Calculated properties

compound, space group, functional, "V_MLIP (MLIP-relaxed geometry, not DFT-relaxed) [Å3/atom]", ΔEf with both energy and relaxation from an ML potential instead of DFT [eV atom⁻¹], "ΔE_MLIP vs. competing phases (MLIP-relaxed, not DFT-relaxed) [meV per atom]"
MgZr2O3, R-3m, "a learned potential, on a structure that the potential relaxed and DFT didn't", 11.05, -2.821, 168
HfVNi₆, Pmm2, "a learned potential, on a structure that the potential relaxed and DFT didn't", 11.94, -0.316, 58
Ba₇Ti₃₂TeO₇₂, Amm2, "a learned potential, on a structure that the potential relaxed and DFT didn't", 12.31, -3.276, 20
Be2Ta2O7, Pnma, "a learned potential, on a structure that the potential relaxed and DFT didn't", 9.30, -3.025, 83
KBa2BiSe, Pnma, "a learned potential, on a structure that the potential relaxed and DFT didn't", 42.29, -1.361, 114
Cd₁₆Zn₁₆OTe₃₁, Cmm2, "a learned potential, on a structure that the potential relaxed and DFT didn't", 30.19, -0.559, 36
La4Si3, I-43d, "a learned potential, on a structure that the potential relaxed and DFT didn't", 28.47, -0.694, 10
CsMgH₃, Cmcm, "a learned potential, on a structure that the potential relaxed and DFT didn't", 16.04, -0.254, 73
Cu₂MgCl₄, I-42m, "a learned potential, on a structure that the potential relaxed and DFT didn't", 22.17, -1.289, 48
SrNbN₂, R-3m, "a learned potential, on a structure that the potential relaxed and DFT didn't", 13.09, -1.060, 127
Sc5Ge2N4, Cm, "a learned potential, on a structure that the potential relaxed and DFT didn't", 13.87, -1.451, 249
K₂MgNbO₂F₄, P4/mmm, "a learned potential, on a structure that the potential relaxed and DFT didn't", 12.96, -3.160, 76
Ni17B8, Fm-3m, "a learned potential, on a structure that the potential relaxed and DFT didn't", 9.41, -0.136, 144
Ti3Al2Si, Cmcm, "a learned potential, on a structure that the potential relaxed and DFT didn't", 15.73, -0.432, 123
SrLaInSeS₃, Pnma, "a learned potential, on a structure that the potential relaxed and DFT didn't", 24.52, -1.803, 87
ScHf₃BO₃, Pm-3m, "a learned potential, on a structure that the potential relaxed and DFT didn't", 11.96, -2.271, 286
GaVI₃, R-3, "a learned potential, on a structure that the potential relaxed and DFT didn't", 34.42, -0.533, 91
La₄C₉, I-43d, "a learned potential, on a structure that the potential relaxed and DFT didn't", 15.35, -0.217, 67
TiTa₂V₂C₃, R-3m, "a learned potential, on a structure that the potential relaxed and DFT didn't", 11.78, -0.646, 51
NaZrTaV₂Ge₂O, P4/nmm, "a learned potential, on a structure that the potential relaxed and DFT didn't", 15.71, -0.981, 138
Ca₃La₂Ge₅, Cmcm, "a learned potential, on a structure that the potential relaxed and DFT didn't", 25.28, -0.752, 32
In5S8, F-43m, "a learned potential, on a structure that the potential relaxed and DFT didn't", 22.98, -0.616, 106
Bi4Mn6O19, I23, "a learned potential, on a structure that the potential relaxed and DFT didn't", 10.95, -1.522, 72
Ta₂₄Os₅Ir₃, Im-3, "a learned potential, on a structure that the potential relaxed and DFT didn't", 16.86, -0.401, -1
ScNb₂₈Sb₄Se₄, P-42m, "a learned potential, on a structure that the potential relaxed and DFT didn't", 19.53, -0.271, 151
RhPdAuIn₂, Cmmm, "a learned potential, on a structure that the potential relaxed and DFT didn't", 16.65, -0.425, 55
Cu₄Mg₄NiO₉, I4/mmm, "a learned potential, on a structure that the potential relaxed and DFT didn't", 9.28, -1.783, 88
LiLu₂Pd, P4/nmm, "a learned potential, on a structure that the potential relaxed and DFT didn't", 22.31, -0.419, 80
Lu₉Zr₁₀N₂₀, R-3m, "a learned potential, on a structure that the potential relaxed and DFT didn't", 12.53, -1.897, 55
BaV₂P₂N, P4/mmm, "a learned potential, on a structure that the potential relaxed and DFT didn't", 16.91, -1.000, 85
LiCa₂Mn₃O₈, Pmc2₁, "a learned potential, on a structure that the potential relaxed and DFT didn't", 10.10, -2.378, 86
Ba₆Ca₆Pd₁₂Au₁₂Zn₈Ga, Pm-3m, "a learned potential, on a structure that the potential relaxed and DFT didn't", 20.79, -0.579, 110